Computed values

## face-centered cubic Ti
r2SCAN results
density of states within about 0.2 eV of the Fermi level: 1.558 states/eV per atom
mean Fermi velocity: 3.514 10⁵ m/s
shear modulus (Hill average): 39.94 GPa
Young's modulus (Hill average): 107.1 GPa
elastic constant C11: 137.0 GPa
elastic constant C12: 99.45 GPa
experimental value: Ti (α (hcp), P63/mmc): shear modulus = 42 GPa (polycrystal, 298 K), Young's modulus = 107 GPa (298 K)

## NaCl-type LaTe, biaxial ε∥ = -3%, (111) plane
PBEsol results
density of states within about 0.2 eV of the Fermi level: 0.636 states/eV per atom
mean Fermi velocity: 6.678 10⁵ m/s
Drude plasma energy (mean over directions): 4.984 eV
Drude plasma energy (in the basal plane): 4.969 eV
Drude plasma energy (along c): 5.014 eV
resistivity times mean free path, ρλ (mean over directions): 14.33 10⁻¹⁶ Ω m²

## TiMoN (space group I41md), on the lattice of TiMoC
LDA results
density of states within about 0.2 eV of the Fermi level: 0.875 states/eV per atom

## tetragonal CaNi2Ge2 (space group I4/mmm)
PBEsol results
density of states within about 0.2 eV of the Fermi level: 0.618 states/eV per atom
shear modulus (Hill average): 42.70 GPa
Young's modulus (Hill average): 112.0 GPa
elastic constant C11: 169.4 GPa
elastic constant C12: 42.05 GPa
elastic constant C13: 78.85 GPa